cubic Cu (Fm-3m, cubic), random substitution of copper by chlorine, 2.9 defects per 100 lattice sites
functional: r²SCAN on PBEsol geometries
Fermi-level DOS per atom: 0.28 states/(eV atom)

cubic tantalum carbide TaC (Fm-3m, cubic), random substitution of tantalum by aluminum, 12% of Ta sites, equivalent to 5.8 per 100 total lattice sites
functional: PBEsol
Fermi-level DOS per atom: 0.28 states/(eV atom)

cubic Ir (Fm-3m, cubic), unsupported 1.35-nm-thick nanosheet with (100) faces, made, number of atomic layers N = 7
functional: PBEsol on rescaled r²SCAN geometries
Fermi-level DOS per atom: 0.999 states/(eV atom)

tetragonal tungsten nitride W₂N (I4₁/amd, tetragonal), vacancies created by randomly removing W atoms, 18% of W sites, equivalent to 12.0 per 100 total lattice sites
functional: LDA on PBEsol geometries
Fermi-level DOS per atom: 0.43 states/(eV atom)

cubic Mo (Im-3m, cubic), free-standing [100] nanowire (d = 0.62 nm), periodic cell containing 6 atoms
functional: PBEsol on rescaled r²SCAN geometries
Fermi-level DOS per atom: 0.984 states/(eV atom)

TiC (Fm-3m), randomly placed Cl atoms on C sites, 5.8 per 100 lattice sites, or 12% of the C sites
functional: PBEsol
Fermi-level DOS per atom: 0.26 states/(eV atom)

cubic Rh (Fm-3m, cubic), H atoms randomly occupying interstitial sites, 12.0 defects per 100 lattice sites
functional: PBEsol
Fermi-level DOS per atom: 1.2 states/(eV atom)

cubic nickel silicide NiSi₂ (Fm-3m, cubic), unsupported 1.24-nm-thick nanosheet with (111) faces, made, 12 atomic planes, both surfaces ending in Si 0.78 Å above the adjacent Ni plane as cut, ordered H overlayer adsorbed on the upper surface at a coverage of 8 atoms nm⁻²
functional: r2SCAN
density of states at the Fermi energy per conductor atom: 0.204 states/(eV atom)

tetragonal molybdenum silicide MoSi₂ (I4/mmm, tetragonal), unsupported 1.81-nm-thick nanosheet with (110) faces, made, 8 atomic layers thick, top surface covered by an ordered fluorine overlayer at 5.6 atoms nm⁻²
functional: PBEsol on rescaled r²SCAN geometries
density of states at the Fermi energy per conductor atom: 0.316 states/(eV atom)

hexagonal molybdenum phosphide MoP (P-6m2, hexagonal), unsupported 1.11-nm-thick nanosheet with (0001) faces, made, 7 atomic layers thick, Mo-terminated top and bottom, top side covered with 5.5 ordered N adatoms per nm²
functional: PBEsol + non-self-consistent spin-orbit coupling on rescaled r²SCAN geometries
density of states at the Fermi energy per conductor atom: 0.708 states/(eV atom)

hexagonal Ru (P6₃/mmc, hexagonal), unsupported 0.7-nm-thick nanosheet with (10-10) faces, made, 6-layer slab, Ru-terminated on both sides with an as-cut outer interlayer spacing of 0.78 Å, ordered O adlayer on the top surface at 8.7 atoms/nm²
functional: PBEsol on rescaled r²SCAN geometries
remark: functionals differ widely on its moments
density of states at the Fermi energy per conductor atom: 1.51 states/(eV atom)

tetragonal CuAl₂ intermetallic (I4/mcm, tetragonal), unsupported 1.12-nm-thick nanosheet with (101) faces, made, atomic layers: 18, termination: Al on Cu (both surfaces), as-cut outer layer spacing: 0.34 Å
functional: RPBE on rescaled r²SCAN geometries
remark: partly reconstructed from the ideal cut
Fermi-level DOS per atom: 0.366 states/(eV atom)

cubic RuAl intermetallic (Pm-3m, cubic), vacancies created by randomly removing Al atoms, 24% of Al sites, equivalent to 11.8 per 100 total lattice sites
functional: PBEsol
remark: run without spin, though such a defect may be magnetic
Fermi-level DOS per atom: 0.87 states/(eV atom)

tetragonal tungsten silicide WSi₂ (I4/mmm, tetragonal), unsupported 1.17-nm-thick nanosheet with (001) faces, made, atomic layers: 9, termination: Si on W (both surfaces), as-cut outer layer spacing: 1.29 Å
functional: RPBE on rescaled r²SCAN geometries
Fermi-level DOS per atom: 0.488 states/(eV atom)

hexagonal Os (P6₃/mmc, hexagonal), unsupported 1.78-nm-thick nanosheet with (11-20) faces, made, number of atomic layers N = 13
functional: PBEsol on rescaled r²SCAN geometries
remark: the relaxation wasn't fully converged; functionals differ widely on its moments
Fermi-level DOS per atom: 0.928 states/(eV atom)

orthorhombic rhodium silicide RhSi (Pnma, orthorhombic), free-standing [010] nanowire (d = 0.75 nm), modeled as a periodic Rh₅Si₅ cell of 10 atoms
functional: PBEsol + non-self-consistent spin-orbit coupling on rescaled r²SCAN geometries
remark: functionals differ widely on its moments; its moments gain little, and may vanish with more k-points
Fermi-level DOS per atom: 0.582 states/(eV atom)

HfSi₂ in amorphous form, generated by melt quenching
functional: LDA on PBEsol geometries
remark: a learned potential made the glass
DOS(EF): 0.41 states/(eV atom)
energy above the Cmcm crystal: 0.299 eV/atom

tetragonal Al₃Zr intermetallic (I4/mmm, tetragonal), atomic site-swapping disorder, D023 phase, LRO parameter η = 0.00, with 1 fully ordered and 0 fully disordered
functional: LDA on PBEsol geometries
remark: the lattice partly rebuilt itself on relaxing; a cell changed shape, which a film might not allow
Fermi-level DOS per atom: 0.52 states/(eV atom)
total energy per atom referenced to the perfect lattice: 0.299 eV per atom

hexagonal tungsten carbide WC (P-6m2, hexagonal), free-standing [0001] nanowire (d = 0.61 nm), modeled as a periodic W₄C₄ cell of 8 atoms
functional: PBEsol on rescaled r²SCAN geometries
remark: partly reconstructed from the ideal cut; functionals differ widely on its moments
Fermi-level DOS per atom: 0.655 states/(eV atom)

hexagonal Ti (P6₃/mmc, hexagonal), random substitution of titanium by silicon, 6.2 defects per 100 lattice sites
functional: LDA on PBEsol geometries
Fermi-level DOS per atom: 1.0 states/(eV atom)

cubic Nb (Im-3m, cubic), free-standing [111] nanowire (d = 1.97 nm), periodic cell containing 48 atoms
functional: r2SCAN
Fermi-level DOS per atom: 1.20 states/(eV atom)

hexagonal tantalum silicide TaSi₂ (P6₂22, hexagonal), O atoms randomly occupying interstitial sites, 12.2 defects per 100 lattice sites
functional: LDA on PBEsol geometries
remark: the interstitials may not be on their most stable site
Fermi-level DOS per atom: 0.31 states/(eV atom)

cubic Mo₃Al intermetallic (Pm-3n, cubic), random substitution of molybdenum by aluminum, 16% of Mo sites, equivalent to 12.0 per 100 total lattice sites
functional: LDA on PBEsol geometries
Fermi-level DOS per atom: 0.55 states/(eV atom)

cubic RhAl intermetallic (Pm-3m, cubic), vacancies created by randomly removing Rh atoms, 24% of Rh sites, equivalent to 11.8 per 100 total lattice sites
functional: LDA on PBEsol geometries
Fermi-level DOS per atom: 0.28 states/(eV atom)

cubic IrAl intermetallic (Pm-3m, cubic), free-standing [110] nanowire (d = 1.53 nm), modeled as a periodic Al₂₉Ir₂₉ cell of 58 atoms
functional: PBEsol + non-self-consistent spin-orbit coupling on rescaled r²SCAN geometries
remark: functionals differ widely on its moments; its moments gain little, and may vanish with more k-points
Fermi-level DOS per atom: 0.541 states/(eV atom)

orthorhombic lutetium silicide LuSi (Cmcm, orthorhombic), vacancies created by randomly removing Lu atoms, 12% of Lu sites, equivalent to 6.2 per 100 total lattice sites
functional: r²SCAN on PBEsol geometries
Fermi-level DOS per atom: 0.43 states/(eV atom)

W (Im-3m), randomly placed P atoms on W sites, 12.0 per 100 lattice sites
functional: LDA on PBEsol geometries
Fermi-level DOS per atom: 0.50 states/(eV atom)

hexagonal palladium silicide Pd₂Si (P-62m, hexagonal), vacancies created by randomly removing Si atoms, 17% of Si sites, equivalent to 5.8 per 100 total lattice sites
functional: PBEsol
remark: many defects may have changed form on relaxing; a cell changed shape, which a film might not allow
Fermi-level DOS per atom: 0.36 states/(eV atom)

HfN in amorphous form, generated by melt quenching
functional: LDA on PBEsol geometries
remark: a learned potential made the glass
DOS(EF): 0.31 states/(eV atom)
energy above the Fm-3m crystal: 0.534 eV/atom

cubic Ta (Im-3m, cubic), unsupported 0.48-nm-thick nanosheet with (111) faces, made, number of atomic layers N = 5
functional: RPBE on rescaled r²SCAN geometries
remark: functionals differ widely on its moments
Fermi-level DOS per atom: 1.21 states/(eV atom)

cubic Ag (Fm-3m, cubic), free-standing [111] nanowire (d = 0.77 nm), periodic cell containing 19 atoms
functional: RPBE on rescaled r²SCAN geometries
Fermi-level DOS per atom: 0.372 states/(eV atom)

cubic tantalum nitride TaN (Fm-3m, cubic), random substitution of nitrogen by carbon, 12% of N sites, equivalent to 5.8 per 100 total lattice sites
functional: LDA on PBEsol geometries
remark: the perfect host distorts too
Fermi-level DOS per atom: 0.32 states/(eV atom)